Mg3HfTiMnN6 [C2]
functional: HSE06 hybrid DFT
total magnetic moment per atom: 0.25 μB per atom

Ta-W-Mn compound Ta2WMn [Fm-3m], (110) slab, 8.8 Å thick film
functional: HISS
total magnetic moment per atom: 0.34 μB per atom

MnPbTeO6 (11-20) surface [P312], 10.2 Å thick film
functional: HSE06 hybrid DFT
remark: not the ground state
total magnetic moment per atom: 0.33 μB per atom

Mo-Fe compound MoFe4 [I4/mmm]
functional: DFT (PBEsol)
total magnetic moment per atom: 1.69 μB per atom

YScMn2CSi2 (010) surface [Cm], 7.4 Å thick film
functional: r2SCAN meta-GGA
total magnetic moment per atom: 0.73 μB per atom

SmSF [P4/nmm], (100) surface, 3.9 Å film
functional: r2SCAN meta-GGA
total magnetic moment per atom: 1.67 μB per atom

AgMnSe2 (silver manganese selenide) [P-3m1], (11-20) slab, 7.5 Å thick film
functional: r2SCAN meta-GGA
total magnetic moment per atom: 1.00 μB per atom

Fe2CoNi [R3m], (11-20) surface, 3.7 Å film
functional: HSE06 hybrid DFT
total magnetic moment per atom: 2.25 μB per atom

Fe-Ni-Ir-Ga compound Fe5NiIr5Ga [P1]
functional: HSE06 hybrid DFT
remark: not the ground state
total magnetic moment per atom: 1.71 μB per atom

W3MoCr2 [P4/mmm], (101) surface, 5.8 Å film
functional: r2SCAN meta-GGA
total magnetic moment per atom: 0.61 μB per atom

Co-Pd-Al compound CoPd4Al5 [P4/mmm], (101) slab, 5.8 Å thick film
functional: DFT (PBEsol)
total magnetic moment per atom: 0.02 μB per atom

Mg-La-Cu compound MgLaCu2, (10-10)-cut slab, thickness ~8 Å, Co replacing the outermost Cu atoms
functional: DFT (PBEsol)
total magnetic moment per atom: 0.21 μB per atom

Fe-Pt-Au compound FePt2Au, (11-20)-cut slab, ~8 Å thick
functional: r2SCAN meta-GGA
total magnetic moment per atom: 1.00 μB per atom

NiRe2O8 (nickel rhenium oxide) [P-3m1]
functional: LAK
total magnetic moment per atom: 0.18 μB per atom

Co-Ni-Cu compound CoNi3Cu3 [R3m], (11-20) slab, 3.7 Å thick film
functional: DFT (PBEsol)
total magnetic moment per atom: 0.57 μB per atom

Ni4ZnO5 [Immm]
functional: vdW-DF
remark: not the ground state
total magnetic moment per atom: 0.75 μB per atom